Simulation summary

CdSnTe₂ (R3̄m) by r2SCAN meta-GGA (remark: doubtful) → mean density of states in a window of roughly ±0.4 eV centred on E_F 0.215 states/eV per atom